Simulation summary

[DFT-r2SCAN] Ba3Se2Po (P-3m1), neutral Se-on-Po antisite, 24-atom cell: average displacement of first-nearest-neighbor atoms away from the defect site = -0.113 angstrom, displacement d_max of the most displaced host atom = 0.114 angstrom
[DFT-HSE06] Ba2O7Ta2 (C2/m, no. 12), neutral missing tantalum atom, calculated in a cell of 33 atoms: average displacement of first-nearest-neighbor atoms away from the defect site = -0.447 angstrom, displacement d_max of the most displaced host atom = 2.184 angstrom
[DFT-r2SCAN] MgRhSi2 (Cmcm, no. 63), neutral missing silicon atom, calculated in a cell of 32 atoms: average displacement of first-nearest-neighbor atoms away from the defect site = -0.035 angstrom, displacement d_max of the most displaced host atom = 0.362 angstrom
[DFT-r2SCAN] CGaMnMo (P6_3mc, no. 186), neutral missing molybdenum atom, calculated in a cell of 32 atoms: average displacement of first-nearest-neighbor atoms away from the defect site = -0.032 angstrom, displacement d_max of the most displaced host atom = 0.123 angstrom
[r2SCAN+D3(BJ)] Br6Cu2Te (R-3, no. 148), neutral tellurium antisite on the copper site, calculated in a cell of 36 atoms: average displacement of first-nearest-neighbor atoms away from the defect site = 0.335 angstrom, displacement d_max of the most displaced host atom = 0.399 angstrom
[DFT-r2SCAN] O5RuW (Amm2, no. 38), neutral missing ruthenium atom, calculated in a cell of 28 atoms: average displacement of first-nearest-neighbor atoms away from the defect site = 0.128 angstrom, displacement d_max of the most displaced host atom = 0.178 angstrom
[DFT-r2SCAN] BGaP2 (Pmc2_1, no. 26), neutral boron antisite on the gallium site, calculated in a cell of 32 atoms: average displacement of first-nearest-neighbor atoms away from the defect site = -0.240 angstrom, displacement d_max of the most displaced host atom = 0.263 angstrom
[DFT-r2SCAN] Mg3Rh3Ge (R-3m), neutral Ge vacancy, 28-atom cell: average displacement of first-nearest-neighbor atoms away from the defect site = 0.141 angstrom, displacement d_max of the most displaced host atom = 0.142 angstrom
[DFT-r2SCAN] Al5Ru6Ti (I4/mmm, no. 139), neutral aluminum antisite on the ruthenium site (next to 6 Al and 2 Ti), calculated in a cell of 24 atoms: average displacement of first-nearest-neighbor atoms away from the defect site = 0.107 angstrom, displacement d_max of the most displaced host atom = 0.176 angstrom
[DFT-r2SCAN] Nb5Fe4Si4 (I4/m), neutral Si vacancy, 26-atom cell: average displacement of first-nearest-neighbor atoms away from the defect site = -0.312 angstrom, displacement d_max of the most displaced host atom = 0.399 angstrom
[DFT-r2SCAN] CCr2N3W2 (P-6m2, no. 187), neutral missing carbon atom, calculated in a cell of 32 atoms: average displacement of first-nearest-neighbor atoms away from the defect site = 0.044 angstrom, displacement d_max of the most displaced host atom = 0.162 angstrom
[DFT-r2SCAN] I6LaNa2Tl (R3, no. 146), neutral missing iodine atom (site 2 of 2), calculated in a cell of 30 atoms: average displacement of first-nearest-neighbor atoms away from the defect site = -0.287 angstrom, displacement d_max of the most displaced host atom = 1.580 angstrom